Task: estimate the PBEsol result for ordered Zr0.5Ti1.5Mn in P4/mmm, #123.
Answer: density of states within about 0.4 eV of the Fermi level 1.194 states/eV per atom, shear modulus (Hill average) 41.69 GPa, Young's modulus (Hill average) 114.1 GPa, elastic constant C11 273.4 GPa, elastic constant C12 98.09 GPa and elastic constant C13 93.38 GPa

Task: estimate the MS-PBEl result for Se_Pt× (site 2 of 5) in ordered PtS0.4Se0.6Te in P3m1, #156 (60-atom cell).
Answer: density of states within about 0.4 eV of the Fermi level 0.298 states/eV per atom

Q: What does rev-vdW-DF2 give for Sr5As3 in P63/mcm, #193?
A: The density of states within about 0.4 eV of the Fermi level is 0.267 states/eV per atom.

Q: What does HSE06 give for ZrIr5P in P4/mmm, #123?
A: The density of states within about 0.4 eV of the Fermi level is 0.352 states/eV per atom.

Task: estimate the optB86b-vdW result for W_Ti in anti-rutile dititanium nitride (1 in 16).
Answer: density of states within about 0.4 eV of the Fermi level 0.516 states/eV per atom

Task: estimate the vdW-DF-cx result for Ba2MgSbO6 in Fm-3m, #225.
Answer: density of states within about 0.4 eV of the Fermi level 0.658 states/eV per atom

Q: What does r²SCAN-L give for H_i× in ordered Mg0.625Zn0.375 in P63/mcm, #193 (32-atom cell)?
A: The density of states within about 0.4 eV of the Fermi level is 0.330 states/eV per atom.

Q: What does PBEsol give for La_Sr (site 3 of 3) in Sr5CaZn6 in C2/m, #12 (1 in 15)?
A: The density of states within about 0.4 eV of the Fermi level is 0.687 states/eV per atom.

Task: estimate the PBEsol result for Zn_Mg in MgPt2Ga in I4/mmm, #139 (1 in 8).
Answer: density of states within about 0.4 eV of the Fermi level 0.249 states/eV per atom

Q: What does LDA give for a neutral O interstitial in Ti5Ta2Pd in Fmm2 (32-atom cell)?
A: The density of states within about 0.4 eV of the Fermi level is 1.288 states/eV per atom.

Q: What does HSE06+D3(BJ) give for In_Mo (site 2 of 2) in ZrMo3S8 in P-6m2, #187 (1 in 9)?
A: The density of states within about 0.4 eV of the Fermi level is 0.169 states/eV per atom.

Task: estimate the HSE06 result for O_N in Hf5BN4 in I4/m, #87 (1 in 12).
Answer: density of states within about 0.4 eV of the Fermi level 0.208 states/eV per atom